First-principles data

Formula; Space group; Functional; Remark; Result
Ag₂CuSbSe₄; I-42m, #121; r²SCAN+rVV10; -; "solar absorptivity of the opaque material 70 %; visible light transmittance of a 10 nm film 63 %; width of the hyperbolic frequency range 0.00 eV; mean interband ε″ (800–2500 nm) 11"
Y₂Ag₂Au; I4/mmm, #139; r2SCAN; -; heat of formation -0.54 eV atom⁻¹
CoPt₄; R-3m, #166; r2SCAN; -; "Co 3d contribution to N(EF) in states per eV per Co atom 1.21; Pt 5d contribution to N(EF) in states per eV per Pt atom 1.04"
Tb₅Br₈; C2/m, #12; r²SCAN+rVV10; 4f levels left out; calculated bandgap 0.00 eV
LiErF₄; I4₁/a, #88; r2SCAN; -; "hole eff. mass (ab plane) 16 m_e; hole effective mass along the c axis 5.5 m_e"
Rb2Hf3OF12; R-3m; r2SCAN; -; effective mass of electrons in the (001) plane 46 m_e
Ti₄V₂In₃C₃; C2/c, #15; r2SCAN; -; "Bader volume averaged over Ti sites 10.0 Å^3; Bader volume averaged over V sites 10.6 Å^3; Bader volume averaged over In sites 24.3 Å^3; Bader volume averaged over C sites 12.8 Å^3"
Cs₂LiNp₃S₈; P1, #1; r²SCAN+rVV10; -; "avg. Bader charge (Cs) 0.84 e; avg. Bader charge (Li) 0.91 e; avg. Bader charge (Np) 2.04 e; avg. Bader charge (S) -1.09 e"
C13H18Cl2FeN4O; P1; r²SCAN+rVV10; -; "spin splitting between the valence band edges 1.26 eV; CBM offset between the two spin channels 0.35 eV"
Ba5Ho8Mn4O21; I4/m; HSE06; 4f moments left out; max abs(m) in Mn atomic spheres 3.97 Bohr magnetons
HfNb₄Mo₅; P4/mmm, #123; r2SCAN; -; N(EF) including spin-orbit coupling 0.78 per eV per atom
ScMg₆Ag; P-6m2, #187; r2SCAN; -; g(EF) 0.47 per eV per atom
Hf₃VGa₂N₂; P3m1, #156; r2SCAN; -; "modulus of elasticity in shear 105 GPa; elastic modulus 259 GPa; Poisson's ratio ν 0.24; ρ 10.7 g/cm³; incompressibility K 164 GPa; universal anisotropy index (5G_V/GR + KV/KR − 6) 0.16"
Mg₂Ag₃; C2/m, #12; r2SCAN; -; "ε2^inter(0.5 eV) 42; ε2^inter(0.75 eV) 52; ε2^inter(1 eV) 25; ε2^inter(1.25 eV) 11; ε2^inter(1.5 eV) 5.9; ε2^inter(2 eV) 7.7"
Sc₅NiAl₄; P4/mmm, #123; r2SCAN; -; heat of formation -0.47 eV atom⁻¹
scandium monoselenide; P-6m2, #187; r2SCAN; -; "magnetization 0.25 T; degree of spin polarisation at the Fermi energy -18 %"